Computed values

Interstitial Ti in HfZrO4 (P-1) (an ordered alloy) was studied in HSE06, where its minimum Ti–O interatomic distance in charge state -2 equals 2.05 Å.